Si3H8 coadsorbed with a pre-existing CH3CH(CH3)O adlayer (4.4 per nm²) on Si-terminated C54-TiSi2(111), supercell area of 1.36 nm²; rev-vdW-DF2 (remark: the surface itself rearranges; the layer rearranges into a lower form than its reference; an adsorbed state may be short-lived; it may split as it lands; the search may have missed a lower arrangement of the layer); q_ads (Bader) 0.01 e; change in surface work function after adsorption 0.02 eV; highest harmonic vibrational frequency of the adsorbate 2165 cm^-1
Ir(C2H4)2(acac)* on Ir(111) with 11.2 pre-adsorbed Al* per nm², 1.61 nm² cell, acac: acetylacetonate; rev-vdW-DF2 (remark: the surface itself rearranges; an adsorbed state may be short-lived; the search may have missed a lower arrangement of the layer); q_ads (Bader) -3.34 e; change in surface work function after adsorption -0.60 eV; highest harmonic vibrational frequency of the adsorbate 3103 cm^-1
ZrCl4 adsorbed on AlN(0001) with OH on 3/4 of the top Al atoms and H2O on the remaining 1/4, molecular adsorbate, areal density 1.00 nm⁻²; r²SCAN+rVV10 (remark: partly dissociated, with a bond stretched by over 18%; the slab has an unscreened polarization field; the surface is metastable, as it has a lower form; a bond of the surface opens); adsorbate net charge from Bader analysis -0.09 e; E_vac(after adsorption) − E_vac(before adsorption) 1.82 eV
incoming O atom adsorbed on Rh(211) with 5.6 Cl per nm² already on the surface, supercell area of 1.07 nm²; rev-vdW-DF2; q_ads (Bader) -0.73 e; change in surface work function after adsorption 0.01 eV; highest harmonic vibrational frequency of the adsorbate 475 cm^-1
CH3CH2I adsorbed on Mo(110) precovered with 1.8 CH2CHCHCH2 per nm², 1.12 nm² cell; rev-vdW-DF2 (remark: the layer has a lower arrangement that the search missed); q_ads (Bader) -0.18 e; change in surface work function after adsorption -0.43 eV; highest harmonic vibrational frequency of the adsorbate 3036 cm^-1
SiH3N(CH3)2* on Si-terminated tetragonal MoSi2(112) with F* preadsorbed at 14.5 nm⁻², supercell area of 1.24 nm²; rev-vdW-DF2 (remark: the surface itself rearranges; the layer has a lower arrangement that the search missed; may include a further rebuilding of the surface); q_ads (Bader) 0.26 e; change in surface work function after adsorption -1.23 eV; highest harmonic vibrational frequency of the adsorbate 3037 cm^-1
Hf(CH3)(NH3)Cp2 adsorbed on Hf/N-terminated HfN(100); rev-vdW-DF2; q_ads (Bader) -0.65 e; adsorption-induced work function shift Δφ for a surface area of 1.54 nm² per adsorbate -0.18 eV; highest harmonic vibrational frequency of the adsorbate 3440 cm^-1
SiMe3Cl adsorbed on Si(111), with one OH on each top Si atom, molecular adsorbate, areal density 0.87 nm⁻²; r²SCAN+rVV10 (remark: an idealized termination); adsorbate net charge from Bader analysis 0.02 e; E_vac(after adsorption) − E_vac(before adsorption) -0.26 eV
SiMe3(NHSiMe3) adsorbed on Ge(100)-(2×1), with one OH and one H on each dimer, and every OH on the same side of the row, molecular adsorbate, areal density 0.78 nm⁻²; r²SCAN+rVV10; adsorbate net charge from Bader analysis 0.04 e; E_vac(after adsorption) − E_vac(before adsorption) -0.19 eV
adsorbed Ni atom on the Si-terminated NiSi2(111) surface precovered with 5.2 Cl atoms/nm², supercell area of 1.15 nm²; rev-vdW-DF2; q_ads (Bader) -0.26 e; change in surface work function after adsorption -0.04 eV; highest harmonic vibrational frequency of the adsorbate 218 cm^-1
CH3CH2CH2CH/RuAl(110) with mixed Al/Ru termination; rev-vdW-DF2 (remark: some starts fell apart, so it may be short-lived); q_ads (Bader) -0.58 e; adsorption-induced work function shift Δφ for a surface area of 1.01 nm² per adsorbate -0.59 eV; highest harmonic vibrational frequency of the adsorbate 3017 cm^-1
Al(CH3)2Cl_ad on the Al3Sc(111) facet terminated by both Al and Sc and already bearing CH3 at a surface density of 8.6 nm⁻², supercell area of 1.16 nm²; rev-vdW-DF2; q_ads (Bader) -0.03 e; change in surface work function after adsorption 0.33 eV; highest harmonic vibrational frequency of the adsorbate 3009 cm^-1
SiH3(NiPr2) on α-cristobalite SiO2(101) with 4.9 F/nm², molecular adsorbate, areal density 0.61 nm⁻²; r²SCAN+rVV10; adsorbate net charge from Bader analysis 0.04 e; E_vac(after adsorption) − E_vac(before adsorption) -0.15 eV
O2 adsorbed on fluorinated bixbyite In2O3(111) with 10.1 F per nm², molecular adsorbate, areal density 0.56 nm⁻²; r²SCAN+rVV10 (remark: one of several forms of this termination); adsorbate net charge from Bader analysis 0.01 e; E_vac(after adsorption) − E_vac(before adsorption) -0.10 eV; magnitude of the net Hirshfeld spin moment on the adsorbate 1.95 μ_B
SiMe3Cl adsorbed on Cu(100), with half a layer of Cl in fourfold hollows (c(2×2)), molecular adsorbate, areal density 0.99 nm⁻²; r²SCAN+rVV10; adsorbate net charge from Bader analysis 0.00 e; Φ(with adsorbate) − Φ(without adsorbate) -0.11 eV
CH3CH2O on the Ru(0001) surface at a hexafluoroacetylacetonate precoverage of 1.3 nm⁻², 1.59 nm² cell, hfac: hexafluoroacetylacetonate; rev-vdW-DF2; q_ads (Bader) -0.42 e; change in surface work function after adsorption -0.29 eV; highest harmonic vibrational frequency of the adsorbate 3015 cm^-1
Al(Me-amd)(CH3) adsorbed on Al/Cu-terminated η2-CuAl(001) (axes b < c < a), Me-amd: N,N'-dimethylacetamidinate; rev-vdW-DF2; q_ads (Bader) -0.98 e; adsorption-induced work function shift Δφ for a surface area of 1.23 nm² per adsorbate -0.44 eV; highest harmonic vibrational frequency of the adsorbate 3008 cm^-1
C2H4 on θ = 0.5 ML O (threefold hollows, 2×1) on W(110), molecular adsorbate, areal density 0.88 nm⁻²; r²SCAN+rVV10; adsorbate net charge from Bader analysis -0.59 e; Φ(with adsorbate) − Φ(without adsorbate) -0.35 eV
MeOH adsorbed on bare tetragonal W2N(001), of the β-Mo2N type, molecular adsorbate, areal density 0.68 nm⁻²; r²SCAN+rVV10 (remark: the surface is metastable, as it has a lower form); adsorbate net charge from Bader analysis -0.02 e; Φ(with adsorbate) − Φ(without adsorbate) -0.45 eV
SiF4 adsorbed on a free monolayer of MoS2, with one top S in 16 missing, coverage 0.72 per nm², intact; r²SCAN+rVV10; adsorbate net charge from Bader analysis -0.03 e; E_vac(after adsorption) − E_vac(before adsorption) 0.01 eV
TaCl5 on chlorinated monoclinic HfO2(-111) with 2.3 terminal and 6.9 bridging Cl per nm², molecular adsorbate, areal density 0.76 nm⁻²; r²SCAN+rVV10; adsorbate net charge from Bader analysis -0.06 e; E_vac(after adsorption) − E_vac(before adsorption) 0.40 eV
PH3 adsorbed on Co(0001), with a full layer of H in fcc hollows, coverage 1.19 per nm², intact; r²SCAN+rVV10; adsorbate net charge from Bader analysis 0.21 e; Φ(with adsorbate) − Φ(without adsorbate) -0.90 eV; magnitude of the net Hirshfeld spin moment on the adsorbate 0.00 μ_B
TaCl adsorbed on the Al-terminated Al3Ta(110) surface precovered with 17.2 Al atoms/nm², supercell area of 1.4 nm²; rev-vdW-DF2 (remark: the surface itself rearranges); q_ads (Bader) -0.77 e; change in surface work function after adsorption 0.32 eV; highest harmonic vibrational frequency of the adsorbate 364 cm^-1
clean Ag(111) surface with adsorbed methanol, molecular adsorbate, areal density 0.87 nm⁻²; r²SCAN+rVV10; adsorbate net charge from Bader analysis -0.01 e; Φ(with adsorbate) − Φ(without adsorbate) -0.48 eV